Simulation summary

MACE-MPA-0 (machine-learned potential) predicts that TaMo2GeSi5 in Cm has a shear modulus (VRH average) of 151.4 GPa, a Hill-averaged Young's modulus of 369.4 GPa, a Poisson's ratio (Hill) of 0.220, a polycrystalline longitudinal sound velocity of 7.407 km s⁻¹, a polycrystalline transverse sound velocity of 4.441 km s⁻¹ and a Debye temperature derived from elastic moduli of 605.8 K. PBE gives MnFe2Co4Ni5 in Pmm2 ((001) in-plane biaxial strain of +0.8%) a lattice parameter a of 3.563 Å, a unit-cell parameter b of 3.582 Å, a unit cell dimension c of 10.56 Å, a density ρ of 8.571 g/cm3, a mean nearest-neighbour (NN) spacing of 2.494 Å and a smallest first-neighbour distance of nickel of 2.485 Å. r2SCAN predicts that Lu4CoSn8 in Pmm2 (+1% biaxial strain in the (001) plane) has a near-Fermi-level density of states (DOS, window half-width ≈ 0.4 eV) of 0.472 states/eV per atom, an E_strain of 1.642 meV per atom and an average in-plane stress (tensile positive) of 1.258 GPa. PBEsol predicts that Sr2ZrSnO6 in Fm-3m has a calculated smallest direct gap of 4.130 eV.